Computed values

| formula | symmetry | system | theory | remark | result |
|---|---|---|---|---|---|
| ordered Al0.5Ga1.5STe2 | P1 | - | DFT (PBEsol) | - | atomic volume 28 A^3/atom |
| F6 In1 Na2 Tl1 | R3 | under +1.5% shear between [0001] and [11-20] | CAM-B3LYP | - | theoretical minimum direct band gap 8.442 eV |
| Co3 Ni1 Ru4 | Im-3m | - | DFT (PBEsol) | doubtful: the cell is unstable against strain in DFT | C11 205.7 GPa; C12 315.4 GPa; C44 187.7 GPa |
| Cu1 In1 S1 Te1 | I212121 | - | hybrid DFT (HSE06) | - | theoretical minimum direct band gap 0.796 eV |